Simulation summary

orthorhombic K6TeBr4 (Cmcm, orthorhombic) by r2SCAN+rVV10 => average volume per atom 38 Å3/atom
monoclinic Cu3POSe3 (Cm, monoclinic) by HSE06 => calculated band gap 1.3 eV
BaPu2Cl8 (P-1) by HSE06 => calculated smallest direct gap 3.40 eV
CsAgSrBr4 (P21/m) by r2SCAN+rVV10 => conduction-band effective mass 0.38 m_0
LaAs2P3 (P21/m) by r2SCAN => C46 -7.5 GPa
Mn3Fe9C4 (P1) by r2SCAN => shortest Fe–C distance 1.98 Å, shortest Mn–C distance 2.03 Å
Th (Fm-3m) by r2SCAN => mean Bader charge on thorium atoms 0.00 e
cubic RuVTa2 (Fm-3m, cubic) by r2SCAN => reflection dip wavelength λ_dip 620 nm, reflectivity at the dip wavelength 58 %
tetragonal CoLaSi3 (I4mm, tetragonal) by r2SCAN => shortest Co–Si distance 2.28 Å, shortest La–Si distance 3.04 Å
Rb2SrCeBr8 (P2/m) by r2SCAN+rVV10 => magnitude of C_Q(Sr) 61.4 MHz, Sr NQR frequency ν_NQR (highest line) 9.94 MHz
orthorhombic InRb2CsSb2 (Ibam, orthorhombic), Sb-121 Moessbauer spectrometry by r2SCAN+rVV10 => δ_IS (Sb, rel. to InSb) 0.37 mm/s, eQV_zz(Sb) 10.95 mm/s, V_zz at the Sb nucleus -25.0 ×10²¹ V/m², (V_xx − V_yy)/V_zz at the Sb site 0.28
monoclinic LiRbCN2 (P2/c, monoclinic) by HSE06 => calculated smallest direct gap 5.07 eV, calculated band gap in the presence of spin-orbit coupling 4.57 eV
triclinic C15H19BBr2Fe (P-1, triclinic) by r2SCAN+rVV10 => average volume per atom 10 Å3/atom
orthorhombic Au2Pd3Ca8 (Cmmm, orthorhombic) by r2SCAN => Fermi-level density of states g(E_F) in the presence of SOC 0.40 per eV per atom
Rb6IBr5 (C2/m) by HSE06 => calculated band gap 5.2 eV
cubic GaCuYLa (F-43m, cubic) by r2SCAN => average volume per atom 24 Å3/atom